La-Ru-Ir-Ag compound La4RuIrAg2 (Pm) / AM05 (remark: doubtful: it includes the strain energy of another functional's geometry) / excess enthalpy over a mechanical mixture of P21/m La2IrAg and P21/m La2RuAg: -0.372 meV per atom